Within r2SCAN, orthorhombic Mo1 O6 W1 (space group Imma, no. 74) (shear strain of +3.6% between the [010] and [001] directions) is found to have a strain energy per atom of 3.056 meV per atom and a shear stress σs of 1.927 GPa.
orthorhombic As1 O6 Pb2 Ta1 (space group Amm2, no. 38) (uniaxially strained by +1% along [001]) was studied in PBEsol, where its strain energy per atom equals 0.133 meV per atom and its uniaxial stress (tension positive) equals 0.599 GPa.
tetragonal Co1 Hf1 Ni1 Si2 (space group I4̄m2, no. 119) (uniaxially strained by +1% along [110]) was studied in PET-OMat-S (machine-learned potential), where its strain energy per atom equals 0.942 meV per atom and its uniaxial stress (tension positive) equals 2.132 GPa.
trigonal Pt2 Se6 Ti1 (space group P3̄m1, no. 164) (ε_biax = +2.4% in the (0001) plane) was studied in PBE+D3(BJ), where its strain energy per atom equals 11.66 meV per atom and its average in-plane stress (σxx + σyy)/2 (tensile > 0) equals 3.735 GPa.
delta-MgB₂H₈ (+1% (100) biaxial strain, out-of-plane dimension fixed) was studied in MACE-MPA-0 (machine-learned potential), where its strain energy per atom equals 0.402 meV per atom and its average in-plane stress (σxx + σyy)/2 (tensile > 0) equals 0.703 GPa.
CoPdCu (space group P-3m1) (+1.5% biaxial strain in the (0001) plane) was studied in SevenNet-0 (machine-learned potential), where its strain energy per atom equals 5.053 meV per atom and its average in-plane stress (σxx + σyy)/2 (tensile > 0) equals 3.909 GPa.
Hg4SSe3 (space group P3m1) (+2.4% biaxial strain in the (0001) plane, other dimensions held) was studied in PBEsol, where its strain energy per atom equals 11.23 meV per atom and its average in-plane stress (σxx + σyy)/2 (tensile > 0) equals 2.569 GPa.
hexagonal tantalum mononitride (TaN) (space group P6̄2m, no. 189) (ε_biax = +3% in the (0001) plane) was studied in PBEsol, where its strain energy per atom equals 41.22 meV per atom and its average in-plane stress (σxx + σyy)/2 (tensile > 0) equals 19.05 GPa.
Within PET-OMAD-S+D3(BJ) (machine-learned potential), demicheleite-(Br) (bismuth sulfide bromide) (uniaxially strained by +1.2% along [001]) is found to have a strain energy per atom of 0.266 meV per atom and a uniaxial stress (tension positive) of 0.299 GPa.
Within SevenNet-l3i5 (machine-learned potential), cubic Mn₃Ga (space group Fm3̄m, no. 225) (ε_biax = -1% in the (001) plane) (remark: not the ground state) is found to have a strain energy per atom of 0.496 meV per atom and an average in-plane stress (σxx + σyy)/2 (tensile > 0) of -0.639 GPa.
cubic double perovskite Ba₂BiTaO₆ (uniaxially strained by +2% along [111]) was studied in PET-MAD-S 1.6 (machine-learned potential), where its strain energy per atom equals 2.048 meV per atom and its uniaxial stress (tension positive) equals 2.016 GPa.
hexagonal In1 Lu1 Pd1 (space group P6̄2m, no. 189) (ε_biax = -2% in the (0001) plane) was studied in PBEsol (remark: doubtful), where its strain energy per atom equals 7.259 meV per atom.
tetragonal Ge3 Si2 Sn1 (space group I4̄m2, no. 119) (ε_biax = -1.5% in the (001) plane) was studied in GFN1-xTB (tight binding), where its strain energy per atom equals 3.484 meV per atom and its average in-plane stress (σxx + σyy)/2 (tensile > 0) equals -1.539 GPa.
Within SevenNet-0 (machine-learned potential), tetragonal Ge2 La1 Pd2 (space group I4/mmm, no. 139) (uniaxially strained by +2% along [100]) is found to have a strain energy per atom of 1.734 meV per atom and a uniaxial stress (tension positive) of 1.402 GPa.
tetragonal barium titanium oxide (uniaxially strained by +1.6% along [001]) was studied in rigid-ion Morse (force field) (remark: doubtful), where its strain energy per atom equals 1.308 meV per atom and its uniaxial stress (tension positive) equals 2.000 GPa.
Within PBE+rVV10L, h-boron nitride (ε_biax = -3% in the (0001) plane) is found to have a strain energy per atom of 59.37 meV per atom and an average in-plane stress (σxx + σyy)/2 (tensile > 0) of -36.07 GPa.